First-principles data

1. amorphous In-Ga-Zn oxide (In:Ga:Zn = 1:1:4), O atom (bonded to 1 Ga and 3 Zn; 3.44 Å from the defect) at an O vacancy (charge 0; the missing O was bonded to 4 Zn; nearest metals Zn at 1.7 Å, Zn at 1.9 Å, Zn at 1.9 Å, Zn at 3.0 Å and In at 3.4 Å): HSE06 on r2SCAN geometries (remark: such values missed their lab check; a learned potential made the glass) ¹⁷O C_Q 3.47 MHz
2. zinc-blende GeSi (space group F-43m), Br-for-Ge substitution (BrGe), ordered host, 1×10²⁰ defects per cm³ in charge state +1, excluding free-carrier scattering: r2SCAN + T-matrix and Boltzmann transport (remark: this method missed its lab check on dopants that give free carriers; rough, as its electronic state depends on the k-points; the real, disordered material conducts heat much less well; rough, as an atom is too loosely held to be harmonic) average inverse relaxation time for phonon-defect scattering at 0.5 THz 0.075 ns⁻¹, average inverse relaxation time for phonon-defect scattering at 1 THz 1.5 ns⁻¹, average inverse relaxation time for phonon-defect scattering at 1.5 THz 85 ns⁻¹, average inverse relaxation time for phonon-defect scattering at 2 THz 100 ns⁻¹, average inverse relaxation time for phonon-defect scattering at 3 THz 95 ns⁻¹, average inverse relaxation time for phonon-defect scattering at 4 THz 100 ns⁻¹
3. diamond (C), substitutional Cd dopant (CdC), charge state +1, 3 unpaired electrons, free-carrier scattering neglected: r2SCAN + T-matrix and Boltzmann transport (remark: this method missed its lab check on dopants that give free carriers; leaves out scattering by the defect's spin or reorientation) κ<sub>L</sub> at room temperature with 1 × 10¹⁷ defects/cm³ 2320 W m-1 K-1, lattice thermal conductivity κ<sub>L</sub> (300 K, 1e18 defects/cm³) 2170 W m-1 K-1, κ<sub>ph</sub> (T = 300 K, n<sub>def</sub> = 1 × 10¹⁹ cm⁻³) 1500 W m-1 K-1, κ<sub>L</sub> at room temperature with 1 × 10²⁰ defects/cm³ 493 W m-1 K-1
4. wurtzite AlN (space group P63mc), C on N's site, charge 0, spin 1/2, about Cs symmetry, nucleus: N with 4 Al at 1.89 to 1.92 Å, 3.08 Å from the atom with the most spin: HSE06 hybrid DFT smallest-magnitude principal value of the ¹⁴N hyperfine tensor 4.23 MHz, ¹⁴N HFC principal value A<sub>ii</sub> (second largest in magnitude) 4.26 MHz, A(¹⁴N) principal value (largest in magnitude) 14.3 MHz, core spin-polarisation contribution to the ¹⁴N Fermi contact term -3.19 MHz
5. amorphous InGaZnO4 of low density (5.24 g/cm³), O atom (bonded to 2 In and 1 Ga at 1.80 to 2.20 Å), defect-free, quenched sample 7: LAK on r2SCAN geometries (remark: such values missed their lab check; a learned potential made the glass) ¹⁷O C_Q 4.29 MHz
6. O-site N dopant in amorphous InGaZnO (In/Ga/Zn = 4/2/3), average over sites: r2SCAN meta-GGA (remark: a learned potential made the glass; not checked against measurements, and a related check on crystals missed) ΔE for filling V_O with ½N<sub>2</sub> (q = 0 → -1, E<sub>F</sub> = E<sub>CBM</sub>, negative if favorable) 0.47 eV
7. amorphous SiO<sub>2</sub> with an OH coverage of 4.1 nm⁻², etch step (*O)2SiF(OH) + HF(g) + NH3(g) → (*O)SiF2(OH) + *OH + NH3(g) (HF breaking the Si-O back bond, with NH3 as the proton's relay), reactant-state bonds at one Si centre: r(Si–F) = 1.59 Å, r(Si–O) = 1.59/1.61/1.63 Å, cell area = 1.45 nm²: transition-state theory on ωB97M-V//r2SCAN+rVV10 (remark: r2SCAN+rVV10 missed its lab check on barriers; one patch of a glass that a learned potential made; one site of one small amorphous model; the products lie above the transition state; the reference surface relaxed to a lower form; the surface is metastable, as it has a lower form) log10 k (k in s⁻¹) at 25 °C, starting from the adsorbed state 4.3, log10 k (k in s⁻¹) at 250 °C, starting from the adsorbed state 7.7, log10 k (k in s⁻¹) at 600 °C, starting from the adsorbed state 9.6
8. the gas-phase dissociative electron attachment e⁻ + SiCpMe2 → SiCpMe⁻ (rearranged) + CH3: PBE0-D3(BJ)//ωB97X-D3(BJ) (remark: not checked against measurements) 0 K thermochemical limit for the reaction 1.83 eV
9. oxygen vacancy (V_O) in amorphous gallium zinc oxide with Ga:Zn = 2:1, S7 (168-atom structural model): r2SCAN meta-GGA (remark: a learned potential made the glass; not checked against measurements; the RPA puts such levels lower in energy; corrected for the glass's own relaxation) energy separation E<sub>C</sub> − E<sub>T</sub> for the +2/0 transition between the lowest-energy sites of the two charge states -0.19 eV
10. gaseous B2Br4⁺, doublet, cation of: diboron tetrabromide: ωB97X-D3(BJ) Hirshfeld atomic charge of each Br 0.20 e, Hirshfeld atomic charge of each B 0.10 e, Hirshfeld N<sub>α</sub> − N<sub>β</sub> for each Br atom 0.15, Hirshfeld N<sub>α</sub> − N<sub>β</sub> for each B atom 0.19
11. H-transfer step from adsorbed (CH<sub>3</sub>)<sub>3</sub>CN to the W(110) surface, (CH<sub>3</sub>)<sub>3</sub>CN* → CH<sub>3</sub>C(CH<sub>2</sub>)(CH<sub>3</sub>)N* + H*: RPBE//rev-vdW-DF2 (remark: not checked against measurements) ΔE of reaction with adsorbates at infinite separation -0.12 eV
12. vacuum-separated Hf<sub>0.5</sub>Zr<sub>0.5</sub>O<sub>2</sub> (-101) slab containing 7 cation layers and constructed from the monoclinic structure (space group P21/c), plane-by-plane Hf/Zr ordering, uncovered surfaces: r2SCAN+rVV10 (remark: not checked against measurements) d_1,2 (cation layers numbered from the surface, mean of both surfaces) 1.734 Å, d_2,3 (cation layers numbered from the surface, mean of both surfaces) 1.837 Å, d_3,4 (cation layers numbered from the surface, mean of both surfaces) 1.970 Å